| crystal | symmetry | system | functional | remark | result |
|---|---|---|---|---|---|
| monoclinic O₂Zr | P2₁/c, monoclinic | nitrogen–silicon complex (NO–SiZr), charge 0, spin 1/2, on the O site with 4 Zr at a mean 2.21 Å, about C1 symmetry, nucleus: O with 3 Zr at 2.05 to 2.15 Å, 3.24 Å from the atom with the most spin | HSE | this charge is never the stable one | ¹⁷O Fermi contact term -2.10 MHz; axial component of the ¹⁷O hyperfine tensor, (A∥ − A_iso)/2 -1.81 MHz; CQ(¹⁷O) -0.68 MHz; asymmetry parameter of the electric-field-gradient (EFG) tensor 0.44; site spin magnetisation (Voronoi-cell integration) 0.011 electrons; p-projected spin magnetization within the atom's PAW sphere 0.008 electrons |
| corundum (Al₂O₃) | - | yttrium–zinc complex (YAl–ZnAl), charge +1, spin 1, about C1 symmetry, nucleus: O with 4 Al at 1.88 to 2.04 Å, 2.45 Å from the atom with the most spin | DD-PBE0 on HSE06 geometries | - | ¹⁷O Fermi contact term -11.8 MHz; axial component of the ¹⁷O hyperfine tensor, (A∥ − A_iso)/2 -11.3 MHz; CQ(¹⁷O) -1.06 MHz; site spin magnetisation (Voronoi-cell integration) 0.127 electrons |
| m-HfO₂ | - | sulfur–tin complex (SO–SnHf), charge +1, spin 1/2, on the O site with 3 Hf at a mean 2.08 Å, about C1 symmetry, nucleus: O with 4 Hf at 2.15 to 2.24 Å, 2.84 Å from the atom with the most spin | DD-PBE0 on HSE06 geometries | this charge is never the stable one | ¹⁷O Fermi contact term -11.1 MHz; axial component of the ¹⁷O hyperfine tensor, (A∥ − A_iso)/2 -6.34 MHz; CQ(¹⁷O) -0.64 MHz; site spin magnetisation (Voronoi-cell integration) 0.040 electrons |